DFT-r2SCAN gives a neutral missing P atom (v_P) (next to 2 P) in monoclinic HgP₄ (space group P2₁/c, No. 14) (in the phosphorus-rich limit, using a cell of 40 atoms) a ΔEf of 1.42 eV.
HSEsol gives tetragonal Br₆KRbSe (space group I4̄m2, No. 119) (remark: doubtful: it includes the strain energy of another functional's geometry) an E_mix (ref. K₂SeBr₆ and Rb₂SeBr₆, both Fm3̄m) of 0.385 meV per atom.
HSE06@PBE predicts that rhombohedral CdPbTe₂ (space group R3m, No. 160) has a calculated min. direct gap of 1.006 eV.
PBE+D4+SOC gives triclinic ordered InGa₀.₅Al₀.₅Se₁.₅S₁.₅ (space group P1, No. 1) a calculated band gap of 0.25 eV.
DFT-PBEsol gives a Zr dopant on a Ti site (Zr_Ti) in orthorhombic Pt₃Ti (space group Cmmm, No. 65) (25% Zr doping, -0.5% biaxial strain in the (110) plane) a D(E) averaged from about 0.4 eV below to about 0.4 eV above EF of 0.469 states/eV per atom.
DFT-HSE06 predicts that the (11-20) surface of alpha-Mg3Bi2 (space group P-3m1) (4.7 Å film) has an EA of 3.35 eV.
DFT-PBEsol gives the (100) face of monoclinic Mo₃NbW₂ (space group C2/m, No. 12) (14.2 Å thick layer) a D(E) averaged from about 0.2 eV below to about 0.2 eV above EF of 0.695 states/eV per atom.
DFT-PBEsol gives tetragonal AgAs₂CaCo (space group I4̄m2, No. 119) (remark: not the ground state) a net magnetic moment μ of 0.19 Bohr magnetons per atom.